low-density non-crystalline InGaZnO<sub>4</sub> (mass density 5.53 g/cm³), O atom (bonded to 1 In and 2 Zn; to 2 In and 2 Zn without the defect; 3.35 Å from the defect) at interstitial H (charge +1; as a hydroxyl; nearest metals In at 2.6 Å, Ga at 2.6 Å, In at 3.0 Å, Ga at 3.0 Å and Zn at 3.5 Å)
functional: HSE06 on r²SCAN geometries
remark: such values missed their lab check; a learned potential made the glass; includes a lasting rearrangement of the glass
quadrupole coupling C_Q of ¹⁷O: 2.95 MHz